Calculated properties

formula, case, theory, remark, result
isolated neutral W–Hg atom pair, "lowest-energy electronic solution found, vs. two non-interacting atoms", scalar-relativistic ωB97M-V, not checked against measurements, two-body interaction energy at 0.45 Å separation 7787.6 eV; two-body interaction energy at 0.5 Å separation 5444.4 eV; two-body interaction energy at 0.6 Å separation 2784.0 eV; two-body interaction energy at 0.7 Å separation 1540.8 eV; two-body interaction energy at 0.8 Å separation 891.3 eV; two-body interaction energy at 0.9 Å separation 533.1 eV
isolated neutral Ti–Tc atom pair, "lowest-energy electronic solution found, vs. two non-interacting atoms", scalar-relativistic CCSD(T), "not checked against measurements; less sure, as one determinant describes the pair poorly", two-body interaction energy at 0.3 Å separation 6532.4 eV; two-body interaction energy at 0.7 Å separation 526.4 eV; two-body interaction energy at 1.4 Å separation 6.501 eV; two-body interaction energy at 1.5 Å separation 1.152 eV; two-body interaction energy at 1.6 Å separation -1.561 eV; two-body interaction energy at 1.8 Å separation -3.068 eV
isolated neutral Ga–Br atom pair, "lowest-energy electronic solution found, vs. two non-interacting atoms", scalar-relativistic PBE0, not checked against measurements, two-body interaction energy at 2 Å separation -3.278 eV
an isolated pair of neutral Ar and Pb atoms, "lowest electronic state found, relative to the separate atoms", scalar-relativistic CCSD(T), not checked against measurements, two-body interaction energy at 0.4 Å separation 4016.6 eV; two-body interaction energy at 0.45 Å separation 2860.3 eV; two-body interaction energy at 0.5 Å separation 2092.4 eV; two-body interaction energy at 0.6 Å separation 1200.3 eV; two-body interaction energy at 0.7 Å separation 714.6 eV; two-body interaction energy at 0.8 Å separation 436.6 eV
isolated neutral Al–Re atom pair, "lowest-energy electronic solution found, vs. two non-interacting atoms", scalar-relativistic LDA, not checked against measurements, two-body interaction energy at 0.25 Å separation 9157.0 eV; two-body interaction energy at 0.3 Å separation 5819.8 eV; two-body interaction energy at 0.35 Å separation 3891.9 eV; two-body interaction energy at 0.4 Å separation 2707.4 eV; two-body interaction energy at 0.45 Å separation 1931.1 eV; two-body interaction energy at 0.5 Å separation 1395.7 eV
isolated neutral Ga–Te atom pair, "lowest-energy electronic solution found, vs. two non-interacting atoms", scalar-relativistic Hartree-Fock, not checked against measurements; the basis may hold a barely bound electron too tightly, two-body interaction energy at 0.4 Å separation 4635.6 eV
isolated neutral N–Ga atom pair, "lowest-energy electronic solution found, vs. two non-interacting atoms", scalar-relativistic PBE0, not checked against measurements, two-body interaction energy at 0.125 Å separation 10347.6 eV; two-body interaction energy at 0.15 Å separation 7453.9 eV; two-body interaction energy at 0.2 Å separation 4224.7 eV; two-body interaction energy at 0.25 Å separation 2637.4 eV; two-body interaction energy at 0.3 Å separation 1776.3 eV; two-body interaction energy at 0.35 Å separation 1242.0 eV
isolated neutral Se–Pd atom pair, "lowest-energy electronic solution found, vs. two non-interacting atoms", scalar-relativistic r2SCAN, not checked against measurements, two-body interaction energy at 0.3 Å separation 9602.2 eV; two-body interaction energy at 0.4 Å separation 4528.4 eV; two-body interaction energy at 0.45 Å separation 3237.2 eV; two-body interaction energy at 0.5 Å separation 2300.3 eV; two-body interaction energy at 0.6 Å separation 1247.0 eV; two-body interaction energy at 0.7 Å separation 735.7 eV